Simulation summary

Compound, Case, Functional, Remark, Result
two-atom system of uncharged He and Rh in free space, "lowest electronic state found, spin-unrestricted", scalar-relativistic r2SCAN, -, ⟨S**2⟩ at r = 0.07 Å 0.75; ⟨S**2⟩ at r = 0.1 Å 0.75; ⟨S**2⟩ at r = 0.125 Å 0.75; ⟨S**2⟩ at r = 0.15 Å 0.75; ⟨S**2⟩ at r = 0.2 Å 0.75; ⟨S**2⟩ at r = 0.25 Å 0.75
low-density amorphous InGaZnO₄ (5.53 g/cm³), "In atom (neighbours O at 2.05, 2.09, 2.10, 2.16 and 2.20 Å; nearest metal Ga at 3.00 Å; 4.78 Å from the defect) at an O vacancy holding one H (charge 0; as H on metal; the missing O was bonded to 3 In and 1 Zn; nearest metals In at 1.8 Å, Zn at 2.2 Å, In at 2.5 Å, In at 2.7 Å and In at 2.8 Å)", r2SCAN, a learned potential made the glass; it may ionize in a larger cell; this form is never the stable one in HSE06, integrated s spin density within the atom's PAW sphere 0.002 electrons; on-site p spin magnetisation within the PAW radius 0.000 electrons; d-orbital spin population in the atom's PAW sphere 0.000 electrons
amorphous phosphosilicate with a 1:8 phosphorus-to-silicon atom ratio (represented by Si₃₂P₄O₇₄), "reaction Si-O + H2 → Si-H + H-O of one molecule with one Si-O bond, lowest found in a search over such bonds", r2SCAN+rVV10, this method missed its lab check on reaction energies; the glass is a bond-switching model, product-state energy with the free molecule plus empty glass as the zero of energy (negative = more stable) 0.51 eV
a-In-Ga-Zn-O (In:Ga:Zn = 2:1:1) containing an H_i defect, 171-atom sample no. 7, HSE06 + transition-state theory with r2SCAN prefactors, "a learned potential made the glass; the activation energy is too high, to judge by measurements", "log₁₀ Dq (cm² s⁻¹), q = +1, at 100 °C -16.7; log₁₀ Dq (cm² s⁻¹), q = +1, at 200 °C -13.3; log₁₀ Dq (cm² s⁻¹), q = +1, at 300 °C -11.2; log₁₀ Dq (cm² s⁻¹), q = +1, at 400 °C -9.6"
Si(001)-2×1 surface without adsorbates, "band of the antisymmetric Si-Cl stretch of Cl bonded to Si (one mode per cell) at the reacting site after the step SiCl2(g) → SiCl2* (at the two atoms of one dimer (bare Si and bare Si)), 2.4 nm² cell", rev-vdW-DF2, the product may have lower forms, mean internuclear distance r of the bonds taking part in the stretch 2.068 Å
"Si₀.₅Ge₀.₅(100)-(2×1) surface, each dimer atom capped by one H", "etch step H2O2(g) → H2O (near the surface, with no covalent bond to it) + O (on the site's own Ge and its neighbour Si), with the surface's Ge-Si (the named bond) parted (the first reaction of H2O2 near the Ge-Si dimer bond of (*Si)2(*SiH)GeH), at a site where one Si atom starts bonded to H at 1.49, Ge at 2.38, Ge at 2.39, Ge at 2.44 Å, 1.22 nm² cell", transition-state theory on rev-vdW-DF2//r2SCAN+rVV10, r2SCAN+rVV10 missed its lab check on barriers; another bond may react more easily; one random arrangement of the alloy, "log10 of the reaction rate per free site (s⁻¹) from the gas at 1 Torr and 25 °C -2.6; log10 of the reaction rate per free site (s⁻¹) from the gas at 1 Torr and 250 °C -0.4; log10 of the reaction rate per free site (s⁻¹) from the gas at 1 Torr and 600 °C 0.9; log10 of the surface reaction rate constant in s⁻¹ at 25 °C, from the adsorbed state 4.1; log10 of the surface reaction rate constant in s⁻¹ at 250 °C, from the adsorbed state 7.4"
β-Si3N4(0001) with 6.0 NH2 and 6.0 NH per nm², "Hf atom (in C9H24HfN3; bonded to 3 N, and to 2 N of the surface) of the adsorbed product of the step N-H* + Hf(NEtMe)4 → N-Hf(NEtMe)3* + HNEtMe, coverage 0.67 per nm²", r2SCAN ΔSCF on r2SCAN+rVV10 geometries, "its lab check passed, but had no case like this; its calibration, in a metal, may not carry over; the product may have lower forms; less sure for a transition metal in a compound", binding energy Eb of the hafnium 4f7/2 level with respect to the vacuum level of the surface without adsorbates (calibrated to one measured line) 19.25 eV
surface reaction SiOH* → OH* + Si* on the Si-terminated Mo₅Si₃(110) surface, -, harmonic transition-state theory on RPBE//rev-vdW-DF2, -, "base-10 logarithm of the forward reaction rate constant in s⁻¹ at 200 °C 0.5; base-10 logarithm of the forward reaction rate constant in s⁻¹ at 300 °C 2.6; base-10 logarithm of the forward reaction rate constant in s⁻¹ at 400 °C 4.1; log10(k_rev/s⁻¹) at 300 °C, per site at unit coverages 7.4"